Calculated properties

- Ge in P-3m1, Cr substituting for Ge, 1 in 36: vdW-DF-cx (remark: doubtful: it includes the strain energy of another functional's geometry) substitutional energy 2.22 eV
- MgZrIrCo in F-43m, No. 216, Ni_Co, 1-in-8 replacement: LDA (remark: doubtful: it includes the strain energy of another functional's geometry) substitutional energy 0.21 eV
- Ni2CuAl3 in P4/mmm, No. 123, Pd_Cu, 1-in-4 replacement: HSE06 substitutional energy -1.55 eV
- In3P2As in P1, No. 1, Si_P (site 1 of 3), 1-in-12 replacement: HSE06 (remark: doubtful) substitutional energy 2.11 eV
- LaYSbTe in R3m, No. 160, Bi_Sb, 1-in-7 replacement: PBEsol substitutional energy 0.53 eV
- UPt2Sn in P63/mmc, No. 194, In_Sn, 1-in-8 replacement: rMS-RPBEl (remark: doubtful: it includes the strain energy of another functional's geometry) substitutional energy 0.32 eV
- Hg2Zn4S3Se3 in P1, No. 1, Cd_Zn (site 2 of 4), 1-in-8 replacement: r²SCAN substitutional energy 0.22 eV
- ZrCuSiAs-type LaZnAsO, Hg_Zn, 1-in-8 replacement: r²SCAN substitutional energy 1.14 eV
- MgZr2In in P4/mmm, Zn substituting for In, 1 in 8: HSE06 substitutional energy 0.72 eV
- CoNi2Sb in P4/mmm, No. 123, Pb_Sb, 1-in-8 replacement: PBEsol substitutional energy 1.38 eV
- CaAl2Si2 in P63/mmc, No. 194, Ge_Si, 1-in-12 replacement: PBEsol substitutional energy -0.26 eV
- Pt3TeS4Se, I_S (site 1 of 2) in a sheet, 1-in-16 replacement: r²SCAN substitutional energy 0.83 eV
- Zr3Sn in Pm-3m, As substituting for Sn, 1 in 8: r²SCAN substitutional energy -0.23 eV
- Te4O9 in R-3, Au substituting for Te (6-fold site), 1 in 8: r2SCAN+D3(BJ) (remark: doubtful) substitutional energy 6.38 eV
- Pb6SSe3Te2 in Pmm2, No. 25, Au_Pb (site 1 of 6), 1-in-24 replacement: r²SCAN (remark: doubtful) substitutional energy 1.88 eV
- pentatantalum trisilicide in Fmmm, No. 69, Ni_Si (9-fold site), 1-in-12 replacement: r²SCAN (remark: doubtful) substitutional energy 0.57 eV
- In4N2AsSb in Pmm2, P substituting for As, 1 in 4: MACE-MPA-0 (machine-learned potential) substitutional energy -0.06 eV
- Ru2ZnAl3 in P4/mmm, No. 123, Ag_Zn, 1-in-4 replacement: r²SCAN substitutional energy 0.29 eV
- MgZnGaAl2 in I4mm, Pb substituting for Mg, 1 in 5: r²SCAN substitutional energy 0.74 eV
- YSc7N8 in Pmmm, No. 47, Ti_Sc (site 3 of 4), 1-in-14 replacement: HSE06 substitutional energy 0.65 eV
- SnTeS4 in Pmn21, No. 31, Bi_Te, 1-in-4 replacement: SevenNet-0+D3(BJ) (machine-learned potential) substitutional energy -0.77 eV
- La5Pb3C in P63/mcm, No. 193, P_C, 1-in-4 replacement: HSE06 substitutional energy -3.53 eV
- aluminium in P4132, No. 213, Zn_Al (site 1 of 2), 1-in-40 replacement: SevenNet-0 (machine-learned potential) substitutional energy 0.03 eV
- La6Sb2AsTe3 in P-1, No. 2, Y_La (next to 2 As, 1 Sb and 3 Te), 1-in-18 replacement: r²SCAN substitutional energy 0.52 eV